Calculated properties

Compound; Method; Remark; Result
Ru(C(CHCH3)CHCHCHCHCH)(CH2CHCHCH2) (with cyclic C(CHCH3)CHCHCHCHCH) adsorbed on the Ru(10-11) slab; rev-vdW-DF2; a bond is so stretched that an adsorbate may be little more than its pieces; "q_Bader(ads) -0.77 e; ΔWF on adsorption, 1.59 nm² per adsorbate -1.11 eV; highest harmonic vibrational frequency of the adsorbate 3087 1/cm"
cyclic C(CCH2)CHCH(O)CHCHCH adsorbed on the Mo(111) surface; rev-vdW-DF2; -; "q_Bader(ads) -1.99 e; ΔWF on adsorption, 1.2 nm² per adsorbate -0.22 eV; highest harmonic vibrational frequency of the adsorbate 3120 1/cm"